[r2SCAN+D4+SOC] In2SbSe in P4/mmm, (110) surface, 14.8 Å slab (remark: doubtful: it includes the strain energy of another functional's geometry): surface energy = 0.36 J/m^2
[r²SCAN] gold tin telluride AuSn3Te4 in R3m, neutral tellurium-on-gold antisite defect, supercell of 32 atoms: DOS near E_F (about ±0.4 eV) = 0.275 states/eV per atom